Calculated properties

compound & functional & remark & result \\
\hline
cubic Pt(111)/rhombohedral ZnSnF6(01-12) stack & r2SCAN+rVV10 with HSE06 band edges & this method failed a lab check: a barrier's change between two metals on one substrate & Schottky barrier to the conduction band 0.35 eV; Schottky barrier to the valence band 5.98 eV \\
junction between Al0.75Ga0.25As0.1875Sb0.8125 and GaSb on GaSb(110) & HSE06 + SOC & - & CBO (GaSb − Al0.75Ga0.25As0.1875Sb0.8125) -0.399 eV; VBO (Al0.75Ga0.25As0.1875Sb0.8125 − GaSb) -0.419 eV; calculated band gap of Al0.75Ga0.25As0.1875Sb0.8125 1.411 eV; calculated band gap of GaSb 0.593 eV \\
ZrNi3/Ge(110) Schottky junction & r2SCAN & - & interfacial energy γ 0.71 J/m^2 \\
cubic Rh(100)/cubic MgS(100) & r2SCAN+rVV10 & - & minimum distance across the interface d_min 2.56 Å; interface dipole potential step ΔV 2.08 eV \\
RuZn3/GaN(000-1) Schottky junction & r2SCAN & - & interfacial energy γ 1.34 J/m^2 \\
cubic NdSe(100)/tetragonal TaO2(100) & r2SCAN+rVV10 & - & work of separation 1.24 J/m^2; minimum distance across the interface d_min 2.27 Å; contact potential -2.00 eV \\
tetragonal HfO2(100) on top of cubic Bi12SiO20(110) & r2SCAN+rVV10 with HSE06 band edges & - & VBO (HfO2 − Bi12SiO20) -0.83 eV \\
NiSi2/InGaAs2(110) Schottky junction & r2SCAN with HSE06 band edges & this method failed a lab check: a barrier's change between two contacts on one III–V crystal; this method failed a lab check: a barrier's change between two nitrides or other such compounds on Si or Ge & Schottky barrier to the conduction band -0.07 eV; Schottky barrier to the valence band 0.59 eV \\
GaN/Al0.4375Ga0.5625N on GaN(0001) & HSE06 + SOC & - & CBO (Al0.4375Ga0.5625N − GaN) 0.490 eV; calculated band gap of GaN 3.223 eV; calculated band gap of Al0.4375Ga0.5625N 4.003 eV \\
cubic TiPtGe(110) on top of cubic Lu2Sn2O7(110) & r2SCAN+rVV10 with HSE06 band edges & - & VBO (TiPtGe − Lu2Sn2O7) 3.54 eV; CBO (TiPtGe − Lu2Sn2O7) 0.59 eV \\
NbGa3 on F-terminated diamond(001) & r2SCAN & - & interfacial energy γ -2.92 J/m^2 \\
I4/mcm Ta2Si(101) on Pnma InSbS3(001) & r2SCAN+rVV10 with HSE06 band edges & this method failed a lab check: a barrier's change between two metals on one substrate & Schottky barrier to the conduction band 0.25 eV; Schottky barrier to the valence band 1.90 eV \\
hexagonal Ti3Al(0001)/cubic SrTe(100) & r2SCAN+rVV10 & - & minimum distance across the interface d_min 2.85 Å; interface dipole potential step ΔV 1.71 eV \\
1L-MoSTe/1L-MoS2 & HSE06 with r2SCAN's spin-orbit shift & - & calculated band gap of MoS2 2.074 eV; calculated band gap of MoSTe 1.490 eV \\
hexagonal Ti5Si3(10-10)/SnSe(100) [Pnma] & r2SCAN+rVV10 & this method failed a lab check: work of separation & work of separation 2.29 J/m^2 \\
Pm-3m RuAl(100) on Cmc21 Sr2Nb2O7(010) & r2SCAN+rVV10 & - & minimum distance across the interface d_min 1.80 Å; interface dipole potential step ΔV -0.45 eV \\
film of largely disordered Ba3Ru on Al2O3, with 4.5 interfacial O atoms per nm² & r2SCAN with HSE06 band edges & a learned potential made the glass; doubtful & Schottky barrier to the valence band 5.291 eV \\
Rh(001) on SrHfO3(001) (orthorhombic perovskite structure) & r2SCAN+rVV10 with HSE06 band edges & - & Schottky barrier to the conduction band 2.34 eV \\
Si0.7Al0.3O1.59N0.18 on a ML MoS2 substrate & r2SCAN with hybrid band edges & a learned potential made the glass; this method failed its lab check & conduction band offset (Si0.7Al0.3O1.59N0.18 relative to MoS2) 2.873 eV; valence band offset (barrier for holes) 3.122 eV \\
TiAl2 on 6H-SiC(000-1) & r2SCAN & - & interfacial energy γ 1.59 J/m^2 \\
YGa2/ZnSe(001) Schottky junction & r2SCAN & - & interfacial energy γ -0.32 J/m^2 \\
P-3m1 Sb2Te(0001) on I4/mmm La2O2Te(102) & r2SCAN+rVV10 & - & minimum distance across the interface d_min 3.51 Å; interface dipole potential step ΔV 0.95 eV \\
tetragonal Gd2BiO2(101)/HfO2(010) [Pbca] & r2SCAN+rVV10 & - & minimum distance across the interface d_min 2.04 Å; interface dipole potential step ΔV -1.50 eV \\
cubic CdSe(110) on top of orthorhombic PbO(100) & r2SCAN+rVV10 with HSE06 band edges & - & VBO (CdSe − PbO) -0.46 eV; CBO (CdSe − PbO) -1.97 eV \\